First-principles data

PtAgBi2O6 [R3], neutral Ag-on-Bi antisite (site 2 of 2), 30-atom cell, from the pure elements by PBEsol -> formation energy 3.0 eV
trigonal TaNbN [P3̄m1, No. 164], Hᵢ⁰, 24-atom cell, from the pure elements by LDA (remark: doubtful: it includes the strain energy of another functional's geometry) -> formation energy -0.3 eV
orthorhombic WMo₂Ru₅ [Fmm2, No. 42], Bᵢ⁰, 32-atom cell, from the pure elements by GAM (remark: doubtful: it includes the strain energy of another functional's geometry) -> formation energy 0.0 eV
tetragonal HfZrCN [P4mm, No. 99], N_C⁰ (next to 4 Hf and 2 Zr), 48-atom cell, from the pure elements by PET-OMat-S (machine-learned potential) -> formation energy -1.7 eV
tetragonal La₂Pd₃AgGe₄ [P4̄m2, No. 115], V_Pd⁰ (4-fold site), 30-atom cell, from the pure elements by PBEsol -> formation energy 1.9 eV
Si2CGe [Pmc21], neutral Si vacancy (site 3 of 4), 32-atom cell, from the pure elements by r2SCAN+SOC (remark: doubtful: it includes the strain energy of another functional's geometry) -> formation energy 1.2 eV
rhombohedral Sc₄PdNi₂Ag [R3̄m, No. 166], Sc_Pd⁰, 32-atom cell, from the pure elements by r2SCAN+rVV10 -> formation energy 2.9 eV
Ga8P3As3Sb2 [Amm2], neutral As vacancy (site 1 of 2), 32-atom cell, from the pure elements by WC (remark: doubtful: it includes the strain energy of another functional's geometry) -> formation energy 2.5 eV
hexagonal FePt₃ [P6₃/mmc, No. 194], Hᵢ⁰, 24-atom cell, Pt-rich by vdW-DF2 (remark: doubtful: it includes the strain energy of another functional's geometry) -> formation energy 1.3 eV
LaY2AlC [P4/mmm], neutral La vacancy, 40-atom cell, from the pure elements by r2SCAN+SOC -> formation energy 3.6 eV
cubic VCrMnGe [F4̄3m, No. 216], neutral vanadium-on-Ge antisite, 32-atom cell, from the pure elements by PET-OMat-S (machine-learned potential) -> formation energy 0.0 eV
monoclinic Ga₃Al₂N₄P [Cm, No. 8], P_Ga⁰ (site 3 of 3), 30-atom cell, from the pure elements by r2SCAN-L (remark: doubtful: it includes the strain energy of another functional's geometry) -> formation energy 2.8 eV
monoclinic AlB₂P₂As [P2₁, No. 4], As_P⁰ (next to 4 B), 48-atom cell, from the pure elements by LDA (remark: doubtful: it includes the strain energy of another functional's geometry) -> formation energy 0.4 eV
rhombohedral Ba₆PtAu₂Zn [R3, No. 146], Zn_Au⁰ (next to 1 Zn), 30-atom cell, from the pure elements by HSE06 (remark: doubtful: it includes the strain energy of another functional's geometry) -> formation energy 1.3 eV
rhombohedral NbV₂C₂ [R3̄m, No. 166], v_V⁰, 35-atom cell, from the pure elements by HSE06 (remark: doubtful: it includes the strain energy of another functional's geometry) -> formation energy 4.3 eV
monoclinic Pb₃TeO₄I₂ [C2, No. 5], V_O⁰, 30-atom cell, from the pure elements by PBEsol -> formation energy 2.9 eV
orthorhombic ordered SrMg₀.₂₅Zn₀.₇₅ [Pmm2, No. 25], V_Zn⁰ (7-fold site), 32-atom cell, from the pure elements by HSE06 (remark: doubtful: it includes the strain energy of another functional's geometry) -> formation energy 0.5 eV
trigonal ZrNiCuAl [P3̄m1, No. 164], V_Ni⁰, 32-atom cell, from the pure elements by PET-OMat-S (machine-learned potential) -> formation energy 1.8 eV
monoclinic Li₂ThTl₂S₄ [C2/m, No. 12], V_Th⁰, 36-atom cell, from the pure elements by r2SCAN -> formation energy 8.8 eV
MgPd4In3 [I4/mmm], neutral Pd-on-In antisite (8-fold site), 32-atom cell, from the pure elements by HSE06 (remark: doubtful: it includes the strain energy of another functional's geometry) -> formation energy 0.7 eV
RuPt4NiGe4 [Amm2], neutral Ge vacancy (next to 6 Pt and 1 Ru), 30-atom cell, from the pure elements by rVV10 (remark: doubtful: it includes the strain energy of another functional's geometry) -> formation energy 1.5 eV
rhombohedral ordered InP₀.₃₇₅As₀.₆₂₅ [R3m, No. 160], P_In⁰ (site 2 of 8), 48-atom cell, from the pure elements by SevenNet-l3i5 (machine-learned potential) -> formation energy 1.5 eV
rhombohedral RhPt₃Al₄ [R3, No. 146], V_Rh⁰, 32-atom cell, from the pure elements by r2SCAN+SOC (remark: doubtful: it includes the strain energy of another functional's geometry) -> formation energy 1.7 eV
AgCN4H4 [#2], neutral N-on-Ag antisite defect, 40-atom supercell, referenced to the pure elements by r2SCAN+D4 -> formation energy 3.8 eV
MgZn5S5Se [P3m1], neutral S vacancy (site 1 of 5), 36-atom cell, from the pure elements by BEEF-vdW (remark: doubtful: it includes the strain energy of another functional's geometry) -> formation energy 3.4 eV
monoclinic HfTiMoSi₆ [P2, No. 3], Hf_Mo⁰, 36-atom cell, from the pure elements by BEEF-vdW (remark: doubtful: it includes the strain energy of another functional's geometry) -> formation energy 0.2 eV
tetragonal TiNbMoGa [P4mm, No. 99], Ti_Nb⁰, 32-atom cell, from the pure elements by r2SCAN -> formation energy -0.3 eV
Mo4P3As5 [Cm], neutral As vacancy (site 5 of 5), 36-atom cell, from the pure elements by vdW-DF2 (remark: doubtful: it includes the strain energy of another functional's geometry) -> formation energy 0.3 eV
cubic YIrZn₄ [F4̄3m, No. 216], Ir_Y⁰, 24-atom cell, from the pure elements by BLYP (remark: doubtful: it includes the strain energy of another functional's geometry) -> formation energy 2.8 eV
monoclinic Hf₄Nb₂C₃N₃ [P2/m, No. 10], Cᵢ⁰, 24-atom cell, from the pure elements by PBEsol -> formation energy 5.3 eV
pyrite-type PdN₂ [Pa3̄, No. 205], V_N⁰, 48-atom cell, Pd-rich by PET-OMat-S (machine-learned potential) -> formation energy 2.1 eV
tetragonal KLaFe₂O₆ [P4/mmm, No. 123], K_La⁰, 40-atom cell, from the pure elements by HSE06 (remark: doubtful: it includes the strain energy of another functional's geometry) -> formation energy 9.2 eV